reaction Ti(cyclo[CCHCHCHCH])(Cp)* → Ti(Cp)* + cyclo[CCHCHCHCH]* on Si-terminated C54-TiSi2(111) / r2SCAN+rVV10//rev-vdW-DF2 (remark: this method puts whole depositions too far uphill; the surface itself rearranges) / energy of reaction with all species adsorbed separately 0.01 eV
the reaction Al(N(CH3)2)2(EtCp)* → Al(N(CH3)2)(EtCp)* + N(CH3)2* on Al/Ir-terminated IrAl(110) / RPBE//rev-vdW-DF2 (remark: this method puts whole depositions too far uphill) / energy of reaction with all species adsorbed separately -0.23 eV
the reaction CH2C(C)CC(CH)CH2* → CH2C(C)CC(CH)CH* + H* on Ru(10-15) / optB88-vdW//rev-vdW-DF2 (remark: not checked against measurements) / energy of reaction with all species adsorbed separately 0.53 eV
SiBr3I_ads → SiBr2I_ads + Br_ads on silicon-terminated tetragonal WSi2(112) / optB88-vdW//rev-vdW-DF2 (remark: not checked against measurements; an adsorbate has partly split) / energy of reaction with all species adsorbed separately -1.22 eV
α-cristobalite SiO2(101) surface with 4.9 single silanols/nm², etch step (*O)3HfF + HCl(g) → (*O)2HfClF···*OH (HCl adding across the Hf-O back bond; Hf in place of the reacting Si atom), 1.63 nm² supercell / rev-vdW-DF2//r2SCAN+rVV10 (remark: not checked against measurements) / E_rxn (product minus isolated reactants) -0.59 eV / net energy change from non-interacting reactants to product at the preferred site among those tested -0.88 eV
decomposition of chemisorbed or physisorbed TiHCl to surface-bound TiH and Cl on N/Ti-terminated TiN(100) / rev-vdW-DF2 (remark: this method puts whole depositions too far uphill) / energy of reaction with all species adsorbed separately 1.54 eV
surface reaction CH3CH(CH3)NCHCNC(CH3)CH3_ads → CH3CH(CH3)NCHCNC(CH2)CH3_ads + H_ads on single-crystal Ni(111) / r2SCAN+rVV10//rev-vdW-DF2 (remark: not checked against measurements; its magnetic state may differ from rev-vdW-DF2's) / energy of reaction with all species adsorbed separately 0.00 eV
amorphous Si3N4 with 4.3×10¹⁴ cm⁻² NH2 and 4.3×10¹⁴ cm⁻² NH, reaction benzotriazole → C6H4N3* + H* (by N-H scission, opening one of the surface's Si-N bonds), 1.16 nm² surface unit cell / ωB97M-V//r2SCAN+rVV10 (remark: not checked against measurements; its edge-sharing tetrahedra may be unusually reactive; one patch of a glass that a learned potential made; the slab has a lower form) / reaction energy with the products still adsorbed, referenced to the separated reactants -0.77 eV
decomposition of chemisorbed or physisorbed HfBr3 to surface-bound HfBr2 and Br on Hf/N-terminated HfN(100) / r2SCAN+rVV10//rev-vdW-DF2 (remark: this method puts whole depositions too far uphill; the program warned about an electronic state) / energy of reaction with all species adsorbed separately -0.13 eV
otherwise clean 2×1-reconstructed Si0.25Ge0.75(001), reaction Cl* + H* → HCl(g) (recombinative desorption) at the two atoms of one dimer (Si-Cl and Si-H), surface cell area 2.51 nm² / rev-vdW-DF2//r2SCAN+rVV10 (remark: not checked against measurements; one random arrangement of the alloy) / ΔE_rxn (separated products) 2.56 eV
C6* (chain) → 2 CCC* on Mo(321), chain-C6: a chain of bare carbon atoms / optB88-vdW//rev-vdW-DF2 (remark: not checked against measurements) / energy of reaction with all species adsorbed separately -0.43 eV
bond scission in SiH3CH3* to give CH3* and SiH3* on ZrSi2(021) with Si termination (axis convention c < a < b) / rev-vdW-DF2 (remark: not checked against measurements) / energy of reaction with all species adsorbed separately -1.28 eV
the reaction BH2Cl* → BH2* + Cl* on W(110) / rev-vdW-DF2 (remark: not checked against measurements) / energy of reaction with all species adsorbed separately -0.81 eV
fluorinated silicate glass (SiOF) containing 7 at.% F (Si36F8O68 cell), reaction Si-O + H2 → Si-H + H-O of one molecule with one Si-O bond, single bond of length 1.62 Å chosen for a low saddle-point energy, nearest neighbours 1 F and 3 O for the attacked Si and 2 Si for the leaving O, angle at the latter 135° / r2SCAN on r2SCAN+rVV10 geometries (remark: the same calculation in r2SCAN+rVV10 missed its lab check on reaction energies; the glass is a bond-switching model) / net reaction energy E_rxn (reference: molecule in vacuum and empty glass matrix, negative values favorable) 0.88 eV
clean (001) facet of m-HfO2, etch step (*Cl)3(*O)(*OH)HfCl → the surface without it + HfCl4(g) (HfCl4 leaving; once the site has reacted with 4 HCl), surface unit cell of 1.06 nm² / RPBE//r2SCAN+rVV10 (remark: not checked against measurements; it's only for a move to another site; the surface is metastable, as it has a lower form) / reaction energy to the adsorbed products, before desorption -2.19 eV
a-InGaZnO4, reaction Zn-O + H2O → Zn-OH + H-O of one molecule with one Zn-O bond, at one 2.06 Å bond picked as typical, with the attacked Zn bonded to 5 O, and the leaving O to 1 Ga, 1 Zn and 2 In at angles of 95°, 104° and 125° to the bond / r2SCAN on r2SCAN+rVV10 geometries (remark: the same calculation in r2SCAN+rVV10 missed its lab check on reaction energies; a learned potential made the glass; other bonds change too; the search is unsure in glasses with a metal; the molecule falls apart with no barrier; includes a lasting rearrangement of the glass) / net reaction energy E_rxn (reference: molecule in vacuum and empty glass matrix, negative values favorable) 1.24 eV